DFT results

PdPtSi₂ in P2₁/m, no. 11 by DFT-r2SCAN => ħω_p 4.94 eV, √⟨v_F²⟩ 7.64 ×10⁵ m/s, interconnect figure of merit ρλ 16.0 ×10⁻¹⁶ Ω m², minimum unscreened plasma frequency 4.32 eV, Drude plasma energy (maximum over directions) 5.36 eV, resistivity–mean free path product along the best axis 13.5 ×10⁻¹⁶ Ω m²
Cu₄Ni₄Rh in I4/mmm, no. 139 by DFT-r2SCAN => Ni magnetic moment 0.63 μ_B, Rh magnetic moment 0.58 μ_B
VMnRuGe in F-43m by DFT-r2SCAN => V/N 12.5 Å3/atom
LaORhSb in P4/nmm, no. 129 by DFT-r2SCAN => zz component of the Sb electric-field-gradient tensor in its principal axis system -6.56 ×10²¹ V/m², quadrupole asymmetry parameter for antimony 0.00, Sb NQCC (absolute value) 86.2 MHz, max. NQR freq. (Sb) 25.9 MHz, zz component of the O electric-field-gradient tensor in its principal axis system 0.60 ×10²¹ V/m², quadrupole asymmetry parameter for oxygen 0.00